ZrBaO3 (I4/mcm, no. 140), Ni(Zr) center; r2SCAN with HSE06 band edges (remark: further charges may be stable); emission width at 300 K (electron capture at charge 0) 0.68 eV